Simulation summary

At the DD-r2SCAN level, Os(Si) in alpha-quartz silica (total magnetic moment 2 μB for q = -2 and 3 μB for q = -3) (remark: a lower electronic state was found; an unsure charge correction; such values missed their lab check) shows a lattice relaxation energy in charge state -2, starting from the relaxed structure of charge state -3 of 1.53 eV, a S (q = -2, from the q = -3 geometry) of 49, an effective phonon energy ħΩ in charge state -2, along the -2/-3 configuration coordinate of 26 meV, a lattice relaxation energy in charge state -3, starting from the relaxed structure of charge state -2 of 1.66 eV, a S (q = -3, from the q = -2 geometry) of 57 and an effective phonon energy ħΩ in charge state -3, along the -2/-3 configuration coordinate of 24 meV.
According to DFT-r2SCAN, a nearest-neighbor H(i)–H(i) pair in monoclinic zirconia (P2_1/c, no. 14) (charge 0, C1 symmetry, atom: one of the defect's two H, with 1 H and 1 Zr as neighbours) has a H–H–Zr bond angle of 75 degrees.
At the HSEsol level, a nearest-neighbor Li(Zn)–Zn(Ga) pair in IGZO (P2/m, no. 10) (ordered cation arrangement, most stable geometry at each charge q) (remark: not checked against measurements) shows a V_rel (q = 0) of 5.5 Å³, a dE_f/dε for biaxial strain in the (001) plane, tension positive, q = 0 of -84 meV/% and a dE_f/dε (uniaxial stress ∥ [100], tensile ε > 0, q = 0) of -64 meV/%.
According to optB88-vdW//rev-vdW-DF2, the elementary step *RuOF4 + *SiH3 → *RuOF3 + *SiH3F on the Ru(0001) surface (remark: the same calculation in rev-vdW-DF2 missed its lab check; only an estimate, as no saddle converged; a reactant or product has no intact minimum) has a ΔE‡ from the separately adsorbed reactants of 0.52 eV.
At the B3LYP-D4/C-PCM level, the first intermediate in the aqueous cleavage of the Si-N bond of Si(CH3)2(NH2)-NHSiH3 (a cluster model of SiCN) by H3PO4 (3 further explicit waters, etchant at 1 mol/L, associative path; at this point: adduct) shows a length of the Si–N bond to the leaving group of 1.766 angstrom, an interatomic distance between Si and O in the new bond of 1.859 angstrom and an entering group–reaction centre–leaving group bond angle of 86 degrees.
At the r2SCAN on r2SCAN+rVV10 geometries level, a freestanding (010)-oriented HfO2 thin film 6 cation layers thick, cut from the ferroelectric orthorhombic Pca2_1 phase (polar axis along c, 1 O per surface replaced by 2 Cl each, per 26 Å² cell) (remark: not checked against measurements) shows a specific surface energy (mean of both faces, relative to the crystal and free HCl and H2O at 0 K) of 1.23 J/m², a formation energy relative to bulk monoclinic P21/c and gas-phase HCl and H2O at 0 K of 398.9 meV per cation, a ΔE_bulk of the parent phase relative to the m-phase (P21/c) of 61.7 meV per cation, a total-energy change per oxygen atom of the bare film replaced by 2 Cl, with uptake of HCl and release of H2O (exothermic if negative) of -1.394 eV and a magnitude of the vacuum-level step across the film of 0.00 eV.
At the r2SCAN+rVV10 level, an O atom (in C7H5CoO2; bonded to C, and to Si of the surface) of reacted CoCp(CO)2 (inserted into a surface Si-Si bond) on F-terminated Si(100)-(2×1) (one F per dimer atom) (adsorption density 0.85 nm⁻²) (remark: other products may be lower) shows a length of the O–C bond of 1.38 angstrom, an adsorbate–surface O–Si bond length of 1.64 angstrom and a vertical distance above the highest heavy atom of the adsorbate-free surface of -0.5 angstrom.
At the r2SCAN+rVV10 level, a free-standing (111) slab of monoclinic (P21/c) Hf0.5Zr0.5O2 with 5 cation layers (layered Hf/Zr ordering, 3 adsorbed H2O per face, 49 Å² surface cell) (remark: not checked against measurements; sensitive to the arrangement of H) shows an average bond length in cation layer 1 from the surface with the higher vacuum level of 2.132 angstrom, an average bond length in cation layer 2 from the surface with the higher vacuum level of 2.130 angstrom, an average bond length in cation layer 3 from the surface with the higher vacuum level of 2.132 angstrom, an average bond length in cation layer 4 from the surface with the higher vacuum level of 2.130 angstrom and an average bond length in cation layer 5 from the surface with the higher vacuum level of 2.133 angstrom.